Computed values

LiRhO2(0001)/cubic HfO2(111) junction; r2SCAN+rVV10; interfacial work of separation 0.64 J/m^2; minimum atom–atom distance between film and substrate 1.98 Å; interface dipole Δ -0.32 eV
Fm-3m YP(100) on Cmcm Ta3N5(001); r2SCAN+rVV10 (remark: this method failed a lab check: work of separation); interfacial work of separation 1.28 J/m^2
I-42d ZnSiAs2(110) on F-43m BeTe(110); r2SCAN+rVV10 (remark: not checked against measurements); valence band lineup (ZnSiAs2 measured from BeTe) 0.11 eV; conduction band lineup (ZnSiAs2 measured from BeTe) -0.60 eV
Ge(110)/CuInSe2(110); r2SCAN+rVV10 with dielectric-dependent hybrid r2SCAN band edges (remark: this method missed its lab check); conduction band lineup (Ge measured from CuInSe2) 0.53 eV; vs measured: the interface of Ge with CuInSe2: conduction band offset = 0.25 eV (in size, amorphous Ge on fractured CuInSe2, staggered gaps, photoemission)